Simulation summary

According to PBE+D3(BJ), β-gallium(II) sulfide ((0001) biaxial strain, ε = +0.8%) has a lattice strain Δd/d<sub>0</sub> of the (0001) planes of -0.482 %.
According to r2SCAN+rVV10, a nanosheet of GeBi<sub>2</sub>SeTe<sub>3</sub> (remark: doubtful) has a conduction band minimum below the vacuum level of 3.9 eV.
At the r²SCAN level, stannite Cu<sub>2</sub>CdSiTe<sub>4</sub> (under an applied pressure of 8 GPa) shows a lowest optical-branch frequency at the BZ center (negative for an imaginary mode) of 27.36 cm⁻¹.
At the optB88-vdW level, SnGeSi4P8 (Pm) shows a density of states N(E) averaged over approximately E<sub>F</sub> ± 0.4 eV of 0.166 states/eV per atom.
At the MACE-MPA-0 (machine-learned potential) level, Sc<sub>2</sub>ZrO<sub>5</sub> (Cmc2<sub>1</sub>) (remark: without LO-TO splitting) shows a top zone-centre optical mode of 697 cm⁻¹.
At the GGA-PBE level, TaTiCo<sub>6</sub>Al<sub>4</sub> (Pmm2) ((001) biaxial strain, ε = -1%) shows an average volume per atom of 12 Å³ per atom.
According to GLLB-SC, Hf<sub>2</sub>ZrO<sub>6</sub> (I4/mmm) (under an applied pressure of 4 GPa) (remark: doubtful) has a hole effective mass (harmonic mean over directions) of 0.821 mₑ.
At the PBE+U level, K5VO4 (Pmmn) shows a largest atomic spin magnetic moment of 1.840 μ_B.
According to GGA-PBE, RbGaF<sub>4</sub> (I-4m2) has an average volume per atom of 19 Å³ per atom.
According to GGA-PBEsol, Sn3Ge5 (Pmm2) has a density of states N(E) averaged over approximately E<sub>F</sub> ± 0.2 eV of 0.079 states/eV per atom.
At the SevenNet-l3i5 (machine-learned potential) level, HfNbO4 (P21/c) shows a lowest optical-branch frequency at the BZ center (negative for an imaginary mode) of 69.77 cm⁻¹.
At the GGA-PBEsol level, La2FeAlO6 (P4/mmm) shows an average volume per atom of 11 Å³ per atom.
According to GGA-PBE, TlAu<sub>3</sub>S<sub>2</sub> (C2/m) (remark: doubtful) has an electron effective mass m* of 0.26 mₑ.
At the PET-OMAD-S (machine-learned potential) level, Ga3AsSb2 (Imm2) (-0.8% uniaxial strain along [100]) shows a lowest optical-branch frequency at the BZ center (negative for an imaginary mode) of 56.53 cm⁻¹.
At the PBE+U level, K<sub>2</sub>TlCrF<sub>6</sub> (Fm-3m) shows a ΔE<sub>f</sub> of -2.9 eV/atom.
According to GGA-PBE, SrPbGeO<sub>4</sub> (P2<sub>1</sub>2<sub>1</sub>2<sub>1</sub>) ((010) biaxial strain, ε = +0.75%) has a largest O–ligand distance in the first coordination shell of 1.800 Å and a lattice strain Δd/d<sub>0</sub> of the (010) planes of -0.447 %.
According to PBE0@PBE, InGa<sub>5</sub>P<sub>6</sub> (P3m1) (+1.8% [1-100]/[11-20] shear strain) has a calculated minimum direct band gap of 2.311 eV.
At the PBE0 level, LaYF<sub>6</sub> (P2/m) shows a calculated minimum direct band gap of 10.06 eV.
At the GGA-PBE level, Li<sub>2</sub>AuAgSn<sub>2</sub> (P-6m2) ((0001) biaxial strain, ε = -1%) shows a density of states N(E) averaged over approximately E<sub>F</sub> ± 0.2 eV of 0.254 states/eV per atom.
When Bi2S3 (Pnma) is measured, the smallest direct gap is 1.7 eV (electrodeposited film). At the HSE03 level, bismuthinite (Bi2S3) (Pnma) shows a calculated minimum direct band gap of 1.831 eV.
At the PW91 level, a nanosheet of ordered InTe<sub>0.5</sub>Se<sub>0.5</sub> (biaxial strain ε<sub>∥</sub> = +2%) (remark: without LO-TO splitting) shows a top zone-centre optical mode of 195 cm⁻¹.
At the rSCAN level, ordered Ge<sub>0.5</sub>Si<sub>0.5</sub>O<sub>2</sub> (C2) (uniaxial strain ∥ [001]: -1.5%) shows a calculated minimum direct band gap of 4.813 eV.
At the SevenNet-0 (machine-learned potential) level, Cd<sub>2</sub>TiGeO<sub>6</sub> (R3) (under biaxial strain of +2% in the (0001) plane, other dimensions fixed) shows an elastic strain energy of 11.37 meV atom⁻¹ and a half-trace of the in-plane stress tensor (compression negative) of 7.236 GPa.
At the r2SCAN+rVV10 level, Al<sub>3</sub>B<sub>4</sub>N<sub>7</sub> (Cm) (under an applied pressure of 4 GPa) shows an electron effective mass m* of 0.55 mₑ.
According to r²SCAN, GaGeInSe4 (I-4m2) has a calculated energy gap of 0.0 eV.
At the GGA-PBE level, PbSiCSn (P3m1) (under an applied pressure of 3 GPa) shows a density of states N(E) averaged over approximately E<sub>F</sub> ± 0.4 eV of 0.339 states/eV per atom.
At the LDA level, KScSTe (R3m) (uniaxial strain ∥ [11-20]: -0.75%) shows a calculated minimum direct band gap of 1.175 eV.
Experiment gives Si3N4 (amorphous) an electron mass of 0.5 m_e (film, approximate value). According to GGA-PBEsol, β-Si3N4 (P63/m) (+2.25% biaxial strain in the (0001) plane, other dimensions held) has an electron effective mass m* of 0.74 mₑ.
According to PBE+D3(BJ), CdI2-type tin diselenide (+1.5% [11-20] uniaxial strain, lateral dimensions fixed) (remark: without LO-TO splitting) has a top zone-centre optical mode of 237 cm⁻¹.
At the GFN1-xTB (tight binding) level, Sn<sub>2</sub>PbSi<sub>5</sub> (Cmm2) shows a bulk elastic modulus of 69 GPa.
At the GGA-PBE level, ordered Mg<sub>0.75</sub>Cd<sub>0.25</sub>O (Pm-3m) ((111) biaxial strain, ε = -1%) shows a calculated energy gap of 1.1 eV.
According to GGA-PBEsol, FeNiB<sub>2</sub> (Pmc2<sub>1</sub>) (under biaxial strain of +2.25% in the (001) plane, other dimensions fixed) has a mean distance to the closest neighbouring atom of 1.984 Å, a minimum first-shell distance around Ni of 2.115 Å and a largest Ni–ligand distance in the first coordination shell of 2.177 Å.